DFT results

When a 2D sheet of TiZr₂Te₆ (C2/m) (1-layer slab) is calculated with rVV10, the energy of cleavage is 0.45 J/m².
We ran PET-OMat-S (machine-learned potential) on a Mg(Au) center in Cu₂AuSbS₄ (I4̄2m) (1 in every 4 substituted) and found that its ΔE_sub is -2.58 eV.